Computed values

- lanthanum oxybromide (LaOBr) (space group P4/nmm, tetragonal): r2SCAN+rVV10 formation energy per atom -3.33 eV per atom
- cubic Rb2PbCl6(111) on top of hexagonal InN(0001)A: r2SCAN+rVV10 ideal work of separation (W_sep) 1.45 J/m², shortest film–substrate distance 1.76 Å
- cubic KTaO3(110)/orthorhombic Sr2Nb2O7(010) heterointerface: r2SCAN+rVV10 with HSE06 band edges valence band offset (KTaO3 relative to Sr2Nb2O7) -0.105 eV, conduction band offset (KTaO3 relative to Sr2Nb2O7) -0.727 eV
- hexagonal ZnO(11-20) on top of cubic CuCl(110): r2SCAN+rVV10 ideal work of separation (W_sep) 0.581 J/m², shortest film–substrate distance 1.89 Å, interface dipole potential -0.260 eV
- copper(I) tetracyanoborate (CuBC4N4) (space group P-43m, cubic): r2SCAN shear modulus G 7 GPa, Young's modulus E 21 GPa
- ZnCr4AsS4 (space group P3m1, trigonal), (10-12) face: r2SCAN surface energy σ 0.61 J/m²
- Fm-3m Al(100) on Fd-3m C(100): r2SCAN+rVV10 with HSE06 band edges (remark: this method failed a lab check: a barrier's change between two metals on one substrate) electron barrier height 4.57 eV, hole barrier height 0.737 eV; vs observed: Al on C (diamond): Schottky barrier for holes = 0.98 eV (polycrystal, 298 K, as-grown hydrogenated surface, p-type surface-conducting CVD film)
- orthorhombic SiS2(010)/tetragonal NdOBr(001) heterointerface: r2SCAN+rVV10 with HSE06 band edges (remark: 4f levels left out) valence band offset (SiS2 relative to NdOBr) 0.411 eV, conduction band offset (SiS2 relative to NdOBr) -1.21 eV
- In0.4375Ga0.5625As/Al0.625Ga0.375As0.625Sb0.375 on GaAs(001): HSE06+SOC conduction band offset (Al0.625Ga0.375As0.625Sb0.375 relative to In0.4375Ga0.5625As) 0.576 eV, valence band offset (In0.4375Ga0.5625As relative to Al0.625Ga0.375As0.625Sb0.375) -0.0651 eV, computed Eg(In0.4375Ga0.5625As) 0.784 eV, computed Eg(Al0.625Ga0.375As0.625Sb0.375) 1.30 eV
- Fe11Co7Al2 (space group P4/mmm, tetragonal): r2SCAN in-plane strain for the best simple symmetry-conserving match to (001)-oriented GaAs 0.2 %
- hexagonal Ru(10-11) on top of grossite CaAl4O7(110), coincidence cell 2: r2SCAN+rVV10 shortest film–substrate distance 2.06 Å, interface dipole potential 1.19 eV
- tetragonal Zr5Te4(110) on hexagonal GaN(11-20): r2SCAN+rVV10 with HSE06 band edges (remark: this method failed a lab check: a barrier's change between two metals on one substrate) electron barrier height 0.992 eV, hole barrier height 2.21 eV
- cubic CaS(100)/cubic GaP(110) heterointerface: r2SCAN+rVV10 with HSE06 band edges valence band offset (CaS relative to GaP) -0.864 eV, conduction band offset (CaS relative to GaP) 0.319 eV
- junction between In0.1875Ga0.8125As0.5625P0.4375 and In0.125Al0.1875Ga0.6875As0.4375P0.5625, pseudomorphic on GaAs(001): HSE06+SOC conduction band offset (In0.125Al0.1875Ga0.6875As0.4375P0.5625 relative to In0.1875Ga0.8125As0.5625P0.4375) 0.240 eV, valence band offset (In0.1875Ga0.8125As0.5625P0.4375 relative to In0.125Al0.1875Ga0.6875As0.4375P0.5625) 0.144 eV, computed Eg(In0.1875Ga0.8125As0.5625P0.4375) 1.52 eV, computed Eg(In0.125Al0.1875Ga0.6875As0.4375P0.5625) 1.91 eV
- HoCoNi2B2 (space group Cmmm, orthorhombic), (021) face, spin polarisation off: LDA surface energy σ 2.44 J/m²
- MnFe4CoRh2 (space group P4mm, tetragonal), compare: elements: RPBE RPBE equilibrium volume 13.11 A^3/atom, E_form (GGA-RPBE) -0.082 eV per atom, highest RPBE on-site magnetic moment 3.43 μB
- rock-salt LiF(100)/orthorhombic RbO(011) heterointerface, coincidence cell 2: r2SCAN+rVV10 with HSE06 band edges valence band offset (LiF relative to RbO) -6.56 eV, conduction band offset (LiF relative to RbO) 1.79 eV
- a-Y0.6Al0.4O1.5 in contact with 4H-SiC: r2SCAN with hybrid band edges (remark: a learned potential made the glass) valence band offset (4H-SiC relative to Y0.6Al0.4O1.5) 2.31 eV
- P63/mmc C(0001) on Fm-3m KH(100): r2SCAN+rVV10 with HSE06 band edges (remark: this method failed a lab check: a barrier's change between two metals on one substrate) electron barrier height 3.97 eV, hole barrier height 0.540 eV
- Ni(001) on SiO2(110) (rutile structure): r2SCAN+rVV10 with HSE06 band edges electron barrier height 3.80 eV; vs observed: Ni on SiO2 (amorphous): Schottky barrier for electrons = 3.65 eV (film, metal Fermi level to oxide conduction band edge)
- hexagonal NbSe2(0001) on top of cubic ZrN(100): r2SCAN+rVV10 ideal work of separation (W_sep) 1.79 J/m², shortest film–substrate distance 2.76 Å, Φ(NbSe2) − Φ(ZrN) 3.60 eV
- cubic HoTl(100) on rhombohedral KPrO2(10-14): r2SCAN+rVV10 with HSE06 band edges (remark: this method failed a lab check: a barrier's change between two metals on one substrate; 4f levels left out) electron barrier height 0.416 eV, hole barrier height 4.61 eV
- cubic AlAs(100)/orthorhombic Sr2Ge(001) heterointerface: r2SCAN+rVV10 with HSE06 band edges valence band offset (AlAs relative to Sr2Ge) -1.15 eV, conduction band offset (AlAs relative to Sr2Ge) 0.0442 eV
- Fm-3m Cu(100) on Fm-3m LiF(100): r2SCAN+rVV10 with HSE06 band edges (remark: this method failed a lab check: a barrier's change between two metals on one substrate) electron barrier height 6.14 eV, hole barrier height 5.71 eV